optB86b-vdW predicts that a parallel bilayer of WSi2N4 in AbBcBbA BcCaCcB stacking (under a vertical pressure of 8 GPa, sites lettered from the bottom, anions in capitals) (remark: not checked against measurements) has an interlayer separation measured between the facing planes of atoms of 2.575 Å, a change in electrostatic potential from the bottom vacuum to the top vacuum of 369.0 mV, a rigid-layer shear mode frequency of 26.9 cm-1, a layer-breathing phonon frequency with the layers treated as rigid of 52.5 cm-1 and an electrostatic potential offset Δφ of the upper layer relative to the lower (averaged over atomic positions) of 360.1 mV.
LAK on r²SCAN geometries predicts that an O atom (bonded to 2 In and 2 Zn; 3.40 Å from the defect) at interstitial H (charge +1; as a hydroxyl; nearest metals Zn at 2.4 Å, Zn at 2.5 Å, Zn at 2.7 Å, Zn at 2.8 Å and Ga at 3.1 Å) in amorphous mixed oxide of indium, gallium and zinc in the atomic proportions 3:1:2 (remark: such values missed their lab check; a learned potential made the glass) has an oxygen-17 quadrupolar coupling C_Q of 1.29 MHz.
DD-PBE0 on HSE06 geometries predicts that the S-Be pair (S<sub>O</sub>–Be<sub>Ga</sub>) in monoclinic Ga<sub>2</sub>O<sub>3</sub> (charge 0, spin 1/2, on the Ga site with 4 O at a mean 1.84 Å and the O site with 3 Ga at a mean 1.91 Å, about Cs symmetry, nucleus: S with 1 Be at 2.17 Å and 2 Ga at 2.32 Å, part of the defect and with the most spin) (remark: this charge is never the stable one; the isotropic part lacks core polarization) has a ³³S hfcc a<sub>iso</sub> of 18.7 MHz and an anisotropic ³³S hyperfine parameter b (A∥ = a + 2b) of 75.9 MHz.
optB88-vdW//rev-vdW-DF2 predicts that HCHO* → HCO* + H* on ethylbenzene-precovered Mo(110) (1.7 molecules/nm²) (1.75 nm² cell, PhEt: ethylbenzene) (remark: not checked against measurements; the search may have missed a lower arrangement of the layer) has a surface reaction energy ΔE, each adsorbate in its own cell of -0.48 eV.
PBEsol on HSE06 geometries gives a Rh atom occupying a Ti lattice site (Rh<sub>Ti</sub>) in rutile TiO<sub>2</sub> (P4<sub>2</sub>/mnm) (charge +2, spin 3/2, about C2 symmetry, nucleus: Ti with 6 O at 1.80 to 2.19 Å, 3.07 Å from the atom with the most spin, mean of 2 alike) (remark: hardly checked against measurements for such a metal; the ground state is unsure) an isotropic part of the ⁴⁷Ti hyperfine tensor of -2.14 MHz and a dipolar hyperfine constant T for ⁴⁷Ti (A∥ = a<sub>iso</sub> + 2T) of -0.64 MHz.
r²SCAN on r²SCAN+rVV10 geometries predicts that a surface Si atom (bonded to 4 Co and 2 Si, and to Ti of the adsorbate; 1.4 Å below the adsorbate-free surface's top heavy atom) beside reacted TiI4 (split into I3Ti (on Co and Si) and I (on Co and Si)) on bare CoSi2(111), ending in a Si-Co-Si trilayer (coverage 0.91 per nm²) (remark: other products may be lower) has a ground-state Bader charge of Si of 0.44 e and a Bader charge on Si in the core-hole state, including the charge of the hole of -0.52 e.
r²SCAN with a full core hole gives an O atom (neighbours Ga at 1.81 Å (which has 4 O), Zn at 1.96 Å (4 O), Zn at 2.08 Å (5 O)) in amorphous GaZnO_x (Ga/Zn = 1/5) (defect-free, quenched sample 6, rearranged to a lower form, 1 eV broadening, energy scale calibrated to ZnO's measured peak) (remark: not checked against measurements; a learned potential made the glass) a σ<sub>peak</sub> (O K-edge absorption, 1st of 2 peaks) of 1.08 Mb and an O K-edge absorption cross section at the 2nd of 2 peaks of 0.48 Mb.
G0W0@ωB97X-D3(BJ)//ωB97X-D3(BJ) gives gaseous CoCp(PMe3) (name: (cyclopentadienyl)(trimethylphosphine)cobalt) (remark: not checked against measurements) a negative of the energy of occupied level 19 relative to vacuum, counted from the highest, degenerate levels grouped of 14.0 eV, a negative of the energy of occupied level 20 relative to vacuum, counted from the highest, degenerate levels grouped of 14.4 eV, a negative of the energy of occupied level 21 relative to vacuum, counted from the highest, degenerate levels grouped of 15.1 eV, a negative of the energy of occupied level 22 relative to vacuum, counted from the highest, degenerate levels grouped of 15.5 eV, a negative of the energy of occupied level 23 relative to vacuum, counted from the highest, degenerate levels grouped of 16.7 eV and a negative of the energy of occupied level 24 relative to vacuum, counted from the highest, degenerate levels grouped of 17.2 eV.
DD-PBE0 on HSE06 geometries gives the Y-Al pair (Y<sub>Hf</sub>–Al<sub>Hf</sub>) in m-HfO<sub>2</sub> (charge -1, spin 1/2, about C1 symmetry, nucleus: Hf with 7 O at 2.03 to 2.28 Å, 3.71 Å from the atom with the most spin) (remark: this charge is never the stable one; the isotropic part lacks core polarization) a Hf-177 isotropic HFCC of -4.38 MHz and a dipolar ¹⁷⁷Hf hyperfine coupling constant T (A∥ = a<sub>iso</sub> + 2T) of 1.01 MHz.
harmonic transition-state theory on r²SCAN+rVV10//rev-vdW-DF2 gives the reaction chd* → cyclo[CH2CHCHCHCHCH]* + H* on Ru(0001) precovered with 1.9 chd per nm² (1.59 nm² cell, chd: 1,3-cyclohexadiene) (remark: the same calculation in rev-vdW-DF2 missed its lab check on clean surfaces' barriers; may be too fast, as any rise to the separated fragments isn't counted) a log10 of the forward rate constant in s⁻¹ at 200 °C of 12.5, a log10 of the forward rate constant in s⁻¹ at 300 °C of 12.7 and a log10 of the forward rate constant in s⁻¹ at 400 °C of 12.7.
HSE06 ΔSCF on r²SCAN geometries predicts that a Ti atom occupying a La lattice site (Ti<sub>La</sub>) in A-La<sub>2</sub>O<sub>3</sub> (charge -1, atom: O with 1 Ti at 1.99 Å and 5 La at 2.67 to 3.13 Å, 2.0 Å from the defect) (remark: such values missed their lab check; the ground state's spin is unsure) has an O 1s BE shift referenced to the same crystallographic site in the pristine host of 0.36 eV and an O 1s core-level shift with respect to the site-averaged pristine bulk value of 0.09 eV.
r²SCAN ΔSCF on r²SCAN+rVV10 geometries gives an O atom (bonded to C and Hf, and to Al of the surface) of intact adsorbed Hf(OiPr)4 on a-Al<sub>2</sub>O<sub>3</sub> functionalized with OH at 7.2 groups/nm² (coverage 0.45 per nm²) (remark: not checked against measurements; one small patch, and a learned potential made the glass; the surface is metastable, as it has a lower form) a core-level O 1s binding-energy shift (relative to O bonded to C and Hf in gaseous Hf(OiPr)4) of -0.12 eV, an initial-state part of the O 1s shift (relative to O bonded to C and Hf in gaseous Hf(OiPr)4) of 0.38 eV and a final-state (screening) part of the O 1s shift (relative to O bonded to C and Hf in gaseous Hf(OiPr)4) of -0.50 eV.
r²SCAN-D4/SMD//B3LYP-D4 gives the cleavage of the Sn–O bond by HF in water for the Sn(OH)<sub>3</sub>-OSn(OH)<sub>3</sub> cluster model of SnO<sub>2</sub> (6 further explicit waters, etchant at 1 mol/L, a path on which the metal first binds the new group) (remark: this method missed its lab check; in ωB97M-V/SMD it lies below a neighboring minimum, so is no barrier from that side; includes the metal's uptake of water; the metal may hold too few waters; forms with a further bridge, which can be much lower, were left out) a relative Gibbs energy of TS2 (2 H transfers, 25 °C, separated reactants = 0) of -115.3 kJ mol⁻¹.
PBE0-D3(BJ)/SMD//B3LYP-D4 predicts that solution-phase (water) hydrolytic cleavage of Si-H in cluster Si(GeH<sub>3</sub>)<sub>3</sub>-H representing SiGe, under acid with H<sub>3</sub>O⁺ (3 further explicit waters, etchant at 1 mol/L, direct path with no adduct) (remark: this method missed its lab check; probably too high, as the hydronium must stay beside the bond) has an overall free-energy barrier ΔG‡ (25 °C, largest climb from the reactants or any earlier minimum) of 134.5 kJ mol⁻¹ and a base-10 logarithm of the per-bond Eyring rate in s⁻¹ at 25 °C and an etchant concentration of 1 mol L⁻¹ of -10.8.
hybrid DFT (HSE06) predicts that an As-vacancy defect near the interface of pseudomorphically strained In<sub>0.5</sub>Al<sub>0.5</sub>As on In<sub>0.5</sub>Ga<sub>0.5</sub>As(001) (0.7 Å into the In0.5Ga0.5As from interface 1, at a site bonded to 1 Al + 1 Ga + 2 In) (remark: one site in one model) has a total spin magnetic moment (q = -1) of 0.00 μ_B and a closest Ga···In approach across the vacancy at charge state -1 of 2.84 Å.
HSE06 ΔSCF on r²SCAN+rVV10 geometries predicts that an In atom (bonded to 3 C, and to O of the surface) of intact adsorbed InMe3 on AlN(10-10) surface with every topmost Al capped by one OH and every topmost N by one H (coverage 1.08 per nm²) (remark: not checked against measurements; the surface is metastable, as it has a lower form) has an indium 3d5/2 core-electron binding energy relative to that of In bonded to 3 C in an isolated In(CH₃)₃ molecule of -1.91 eV.